Simulation summary

We ran PBEsol on Ba5V5O14 (P-3m1) (+0.5% biaxial strain in the (0001) plane) and found that its magnetic moment is 0.21 μ_B/atom.
When Rb2MnFeC6N6 (Fm-3m) (uniaxial [111] strain of -1%) is calculated with AM05, the magnetic moment is 0.06 μ_B/atom.
Experimentally, unstrained YCo5 (CaCu5 type, P6/mmm) has a saturation moment per atom of 1.37 μB (1.4 K). We ran PBEsol on CaCu5-type YCo5 (shear strain of +1.5% between the [11-20] and [1-100] directions) and found that its magnetic moment is 1.14 μ_B/atom.
We ran HSE12s on VPtGa (Cmcm) and found that its magnetic moment is 0.00 μ_B/atom.